r²SCAN+rVV10 predicts that the band of the Si-O stretch of OH bonded to Si (mixed with the bend of OH bonded to Si; motion of the slab's own bonds; the lower in wavenumber of 2 such; one mode per cell) at the reacting site after the step O-HfCl3* + H2O2 → O-HfCl2(OOH)* + HCl (earlier: HfCl4 binds at O-H and loses Cl as HCl) on alpha-cristobalite SiO$_{2}$ (101) surface carrying 4.9 × 10¹⁴ single silanols/cm² (cell area 1.6 nm²) (remark: the product may have lower forms) has a mean length of the stretching bonds of 1.628 Å, a Cartesian force constant between the bond's two atoms (along the bond) of 25.6 eV/Å² and a share of the named motion in the band of 50 %.
r²SCAN+rVV10 predicts that the band of the symmetric Ge-H stretch of GeH3 bonded to Ge (one mode per cell) at the reacting site after the step Ge2H6(g) → Ge2H5* + H* (at the two atoms of one dimer (bare Ge and bare Ge)) on Si(001)-2×1 with all other surface sites capped by H (cell area 2.4 nm²) (remark: the product may have lower forms) has a mean length of the stretching bonds of 1.528 Å and a Cartesian force constant between the bond's two atoms (along the bond) of 15.7 eV/Å².